Calculated properties

non-crystalline SiO2 with 4.1 surface OH groups per square nanometer, reaction O-H* + AlHMe2 → O-AlHMe* + CH4 (AlHMe2 = hydridodimethylaluminium), 1.45 nm² cell by optB88-vdW//r²SCAN+rVV10 (remark: r2SCAN+rVV10 missed its lab check on barriers; one patch of a glass that a learned potential made; the slab has a lower form) => reaction barrier from the adsorbed state 0.38 eV, apparent barrier (transition state vs. separated reactants) -0.92 eV